| Formula | Symmetry | Method | Result |
|---|---|---|---|
| AlMg2 | P-62m | r²SCAN | average Bader volume of Mg 8.1 Å3; average Bader volume of Al 44.7 Å3 |
| CaY3Zr2N6 | C2/m | r²SCAN | elastic modulus c44 140 GPa; elastic modulus c55 134 GPa; elastic modulus c66 138 GPa; elastic modulus c15 -6.1 GPa; elastic modulus c25 -3.8 GPa; elastic modulus c35 0.6 GPa |